DFT results

[r²SCAN] Ge2Pd7Zr (I4/mmm) (remark: metallic, and in good metals electrons carry most of the heat): B/G = 2.78, longitudinal wave speed cL = 4.95 km/s, transverse speed of sound = 2.44 km/s, Debye sound velocity vD = 2.74 km/s, θ_Debye = 322 K, minimal lattice thermal conductivity (k_min) = 0.85 W/(m·K)
[r²SCAN] Sr4MgTi3O12 (Im-3m) (remark: metallic, and in good metals electrons carry most of the heat): B/G = 1.79, longitudinal wave speed cL = 7.49 km/s, transverse speed of sound = 4.24 km/s, Debye sound velocity vD = 4.72 km/s, θ_Debye = 611 K, minimal lattice thermal conductivity (k_min) = 1.7 W/(m·K)
[r²SCAN] Ca2Ga6MgNi (P-3m1) (remark: metallic, and in good metals electrons carry most of the heat): B/G = 2.00, longitudinal wave speed cL = 4.63 km/s, transverse speed of sound = 2.54 km/s, Debye sound velocity vD = 2.83 km/s, θ_Debye = 312 K, minimal lattice thermal conductivity (k_min) = 0.74 W/(m·K)
[r2SCAN+rVV10] InSb2Se (Cm) (remark: metallic, and in good metals electrons carry most of the heat): B/G = 1.84, longitudinal wave speed cL = 2.98 km/s, transverse speed of sound = 1.68 km/s, Debye sound velocity vD = 1.86 km/s, θ_Debye = 181 K, minimal lattice thermal conductivity (k_min) = 0.38 W/(m·K)
[r²SCAN] MgSn2Y (I-42m) (remark: metallic, and in good metals electrons carry most of the heat): B/G = 1.51, longitudinal wave speed cL = 4.52 km/s, transverse speed of sound = 2.68 km/s, Debye sound velocity vD = 2.97 km/s, θ_Debye = 302 K, minimal lattice thermal conductivity (k_min) = 0.64 W/(m·K)
[r²SCAN] MnPtRuTa (Pmmm) (remark: metallic, and in good metals electrons carry most of the heat): B/G = 2.38, longitudinal wave speed cL = 4.92 km/s, transverse speed of sound = 2.55 km/s, Debye sound velocity vD = 2.86 km/s, θ_Debye = 345 K, minimal lattice thermal conductivity (k_min) = 0.92 W/(m·K)
[r²SCAN] Co2RhGa4 (I4/mmm) (remark: metallic, and in good metals electrons carry most of the heat): B/G = 2.14, longitudinal wave speed cL = 5.39 km/s, transverse speed of sound = 2.89 km/s, Debye sound velocity vD = 3.23 km/s, θ_Debye = 401 K, minimal lattice thermal conductivity (k_min) = 1.1 W/(m·K)
[r²SCAN] Al8Pd2Sr (C2/m) (remark: metallic, and in good metals electrons carry most of the heat): B/G = 1.83, longitudinal wave speed cL = 6.07 km/s, transverse speed of sound = 3.42 km/s, Debye sound velocity vD = 3.80 km/s, θ_Debye = 431 K, minimal lattice thermal conductivity (k_min) = 1.0 W/(m·K)